First-principles data

We ran r2SCAN+rVV10 on Cu(111) on NaCl(110) (rock salt structure) and found that its metal–substrate distance is 2.62 Å.
When hexagonal Zr(0001) on a monoclinic Y2Si2O7(110) substrate is calculated with r2SCAN+rVV10 (remark: this method failed a lab check: work of separation), the work of interfacial separation is 1.61 J/m².